Calculated properties

At the PET-OMAD-S (machine-learned potential) level, Cu2MgPd3 (space group No. 164) (+1.5% (10-10) biaxial strain) shows a strain energy per atom of 3.814 meV per atom and an average in-plane stress (σ_xx + σ_yy)/2 (tensile > 0) of 2.921 GPa.
According to SevenNet-0 (machine-learned potential), Al3Co2Fe2Si (space group No. 123) (+2% [001] uniaxial strain) has a strain energy per atom of 2.491 meV per atom and a σ (uniaxial, tension positive) of 3.444 GPa.
At the MACE-MPA-0 (machine-learned potential) level, ordered HfPtZn0.75Cd0.25 (space group No. 2) (-1.2% (010) biaxial strain) shows a strain energy per atom of 4.176 meV per atom and an average in-plane stress (σ_xx + σ_yy)/2 (tensile > 0) of -3.185 GPa.
According to SOGGA, Cu2CdGeTe4 (space group I-42m) (-1.2% biaxial strain in the (001) plane) has a strain energy per atom of 1.608 meV per atom and an average in-plane stress (σ_xx + σ_yy)/2 (tensile > 0) of -0.750 GPa.
According to MACE-MPA-0 (machine-learned potential), O7Sc2Sr3 (space group No. 139) (+0.75% (001) biaxial strain) has a strain energy per atom of 1.151 meV per atom and an average in-plane stress (σ_xx + σ_yy)/2 (tensile > 0) of 1.637 GPa.
At the PET-OMat-S (machine-learned potential) level, NbPdTa (space group No. 129) (-1.5% (001) biaxial strain) shows a strain energy per atom of 6.536 meV per atom and an average in-plane stress (σ_xx + σ_yy)/2 (tensile > 0) of -4.098 GPa.
According to PET-MAD-S 1.6 (machine-learned potential), hexagonal WC (space group P-6m2) (+1.5% biaxial strain in the (11-20) plane) has a strain energy per atom of 11.00 meV per atom and an average in-plane stress (σ_xx + σ_yy)/2 (tensile > 0) of 11.06 GPa.
At the DFT-PBEsol level, N2ScY (space group No. 12) (-4.5% [010] uniaxial strain) shows a strain energy per atom of 28.94 meV per atom and a σ (uniaxial, tension positive) of -16.36 GPa.